First-principles data

Calculations on the gas-phase reaction MoO2Br2 + Si(OH)(OSiH3)3 → MoO2(OSi(OSiH3)3)Br + HBr (second reactant: a molecular model of a lone silanol; surface modeled: silica) with r2SCAN-D4//ωB97X-D3(BJ) (remark: not checked against measurements) yield a H(TS) − H(separated reactants) at 298 K on the singlet (S = 0) surface of 22.7 kJ mol⁻¹.